DFT-PBEsol gives Co2Ag5Al (P4mm) a formation energy from the elements of 0.11 eV atom⁻¹. HISS+SOC predicts that MgPb2S2Se (P3m1) has a calculated max. energy gap near E_F of 0.783 eV and a calculated energy separation between the highest filled and lowest empty states of 0.783 eV. DFT-PBEsol predicts that a substitutional lithium impurity at the copper site (LiCu) in UCuAs2 (P4/nmm) (1 in every 8 substituted) has a length of lattice vector a of 3.893 Å, a lattice parameter c of 9.428 Å, an average bond length at the dopant site (8 nearest neighbors) of 2.628 Å and a volume change per atom of 0.392 %. DFT-r2SCAN predicts that a neutral niobium vacancy (VNb) in Li3Ba2NbN4 (C2/c) (60 atoms per supercell) (remark: doubtful: a label or description may not fit the structure that was computed) has a mean radial displacement of the defect's first coordination shell (positive outward) of 0.040 Å and a largest displacement of a host atom of 2.510 Å.